First-principles data

[HSE06] gallium phosphide (110) (F-43m) on InGaP2 (112) (P-4m2) [zincblende (110)] (remark: not checked against measurements): valence band offset of GaP with respect to InGaP2 = -0.21 eV, conduction band offset of GaP with respect to InGaP2 = 0.21 eV
[r²SCAN+rVV10 with HSE06 band edges] R-3c LaAlO3(11-20) on P2/c ScNbO4(110): valence band offset of LaAlO3 with respect to ScNbO4 = 0.68 eV, conduction band offset of LaAlO3 with respect to ScNbO4 = 0.78 eV
[r²SCAN+rVV10 with HSE06 band edges] Cu2ZnSiTe4 (001) (I-42m) on calcium telluride (100) (Fm-3m): valence band offset of Cu2ZnSiTe4 with respect to CaTe = 0.74 eV, conduction band offset of Cu2ZnSiTe4 with respect to CaTe = -0.40 eV
[r²SCAN+rVV10 with HSE06 band edges] tin dioxide (100) (P42/mnm) on calcium fluoride (111) (Fm-3m): valence band offset of SnO2 with respect to CaF2 = 1.79 eV, conduction band offset of SnO2 with respect to CaF2 = -4.85 eV
[r²SCAN+rVV10 with HSE06 band edges] P4/nmm SnO(001) on P-4m2 InGaP2(100) [zincblende (110)]: valence band offset of SnO with respect to InGaP2 = 0.26 eV, conduction band offset of SnO with respect to InGaP2 = -1.28 eV
[r²SCAN+rVV10 with HSE06 band edges] gadolinium vanadate (100) (I41/amd) on indium monoselenide (0001) (R3m) (remark: 4f levels left out): valence band offset of GdVO4 with respect to InSe = -2.98 eV, conduction band offset of GdVO4 with respect to InSe = 0.35 eV
[r²SCAN+rVV10 with HSE06 band edges] scandium disilicate (010) (C2/m) on RbLuO2 (0001) (R-3m): valence band offset of Sc2Si2O7 with respect to RbLuO2 = -0.96 eV, conduction band offset of Sc2Si2O7 with respect to RbLuO2 = 0.25 eV
[r²SCAN+rVV10 with HSE06 band edges] beryllium oxide (10-10) (P63mc) on mercuric iodide (001) (P42/nmc): valence band offset of BeO with respect to HgI2 = -1.72 eV, conduction band offset of BeO with respect to HgI2 = 6.11 eV
[r²SCAN+rVV10 with HSE06 band edges] germanium telluride (100) (Fm-3m) on beryllium oxide (10-10) (P63mc): valence band offset of GeTe with respect to BeO = 4.13 eV, conduction band offset of GeTe with respect to BeO = -5.19 eV
[HSE06] F-43m ZnTe(100) on I-42d CdSnP2(100), fit 3 (remark: not checked against measurements): valence band offset of ZnTe with respect to CdSnP2 = 0.54 eV, conduction band offset of ZnTe with respect to CdSnP2 = 1.38 eV
[r²SCAN+rVV10 with HSE06 band edges] silver gallium selenide (110) (I-42d) on cadmium silicon arsenide (110) (I-42d), coincidence cell 3 (remark: this method missed its lab check): valence band offset of AgGaSe2 with respect to CdSiAs2 = -0.48 eV, conduction band offset of AgGaSe2 with respect to CdSiAs2 = -0.55 eV
[r²SCAN+rVV10 with HSE06 band edges] I4/mcm Ba3SiO5(112) on F-43m NbRuSb(110): valence band offset of Ba3SiO5 with respect to NbRuSb = -2.59 eV, conduction band offset of Ba3SiO5 with respect to NbRuSb = 1.36 eV